Formula	Space group	Case	Method	WF [eV]
WPd7	I4/mmm	(116) surface	DFT-PBEsol	5.03